Simulation summary

h-lutetium manganite (space group P63cm); PBE+U; net moment 0.27 μB/atom
Heusler Rh2MnSn (space group Fm-3m); SCAN; net moment 1.26 μB/atom; vs experiment: saturation moment per atom = 0.775 μB (L2_1)
LiTi2O4 spinel; RPBE; net moment 0.00 μB/atom
MnGeAs2 (space group I-42d); revPBE (remark: in its own antiferromagnetic order); net moment 0.00 μB/atom
LiEuPSe4 (space group Ama2); LAK; net moment 1.00 μB/atom
Ni2ZrAl (space group Fm-3m); LAK (remark: in its own antiferromagnetic order); net moment 0.00 μB/atom
haydeeite (Cu3Mg(OH)6Cl2); AM05 (remark: in its own antiferromagnetic order); net moment 0.00 μB/atom
alpha-cobalt orthosilicate; B3LYP; net moment 0.21 μB/atom